amorphous In-Zn oxide (In:Zn = 1:2), Zn atom (bonded to 4 O; 2.88 Å from the defect) at an O vacancy holding two H (charge 0; as two H on metals; the missing O was bonded to 1 In and 3 Zn; nearest metals Zn at 1.9 Å, Zn at 2.0 Å, In at 2.1 Å, Zn at 2.7 Å and Zn at 2.9 Å)
functional: DFT (r2SCAN)
remark: not checked against measurements; a learned potential made the glass; with the core hole its sign may differ
initial-state Zn 1s core-level shift (CLS) from the mean Zn binding energy in the defect-free film: 0.66 eV
Zn 1s binding energy shift in the initial-state approximation, relative to the same atom without the defect: 0.28 eV

amorphous In-Ga-Zn-O (In:Ga:Zn = 1:1:4), Zn atom (bonded to 4 O; 3.72 Å from the defect) at interstitial H (charge -1; as H on metal; nearest metals Zn at 1.7 Å, In at 2.0 Å, Zn at 2.8 Å, In at 3.3 Å and Zn at 3.4 Å)
functional: DFT (r2SCAN)
remark: not checked against measurements; a learned potential made the glass; usually not the lowest form at this charge; without the cell's charged background, about 0.2 eV higher per unit of positive charge; with the core hole its sign may differ
initial-state Zn 1s core-level shift (CLS) from the mean Zn binding energy in the defect-free film: 0.04 eV
Zn 1s binding energy shift in the initial-state approximation, relative to the same atom without the defect: 0.03 eV

amorphous In-Zn-O with In:Zn = 5:1, Zn atom (bonded to 5 O; 3.48 Å from the defect) at an O vacancy holding two H (charge +2; as one H on metal and a hydroxyl; the missing O was bonded to 3 In; nearest metals In at 2.0 Å, In at 2.1 Å, In at 2.3 Å, Zn at 3.4 Å and In at 3.6 Å)
functional: DFT (r2SCAN)
remark: not checked against measurements; a learned potential made the glass; without the cell's charged background, about 0.2 eV higher per unit of positive charge; with the core hole its sign may differ
initial-state Zn 1s core-level shift (CLS) from the mean Zn binding energy in the defect-free film: -0.11 eV
Zn 1s binding energy shift in the initial-state approximation, relative to the same atom without the defect: 0.09 eV

amorphous In-Zn-O with In:Zn = 1:3, Zn atom (with a share of the trapped electrons; neighbours O at 1.96, 2.06 and 2.08 Å; nearest metal Zn at 2.62 Å; 1.84 Å from the defect) at an O vacancy holding one H (charge -1; as H on metal; the missing O was bonded to 1 In and 3 Zn; nearest metals In at 1.5 Å, Zn at 1.8 Å, Zn at 1.9 Å, Zn at 2.2 Å and In at 3.3 Å)
functional: DFT (r2SCAN)
remark: not checked against measurements; a learned potential made the glass; it may ionize in a larger cell; metals trap two of the electrons, and in HSE06 such forms are almost never as stable as charge +1; without the cell's charged background, about 0.2 eV higher per unit of positive charge; with the core hole its sign may differ
initial-state Zn 1s core-level shift (CLS) from the mean Zn binding energy in the defect-free film: 0.83 eV
Zn 1s binding energy shift in the initial-state approximation, relative to the same atom without the defect: 0.75 eV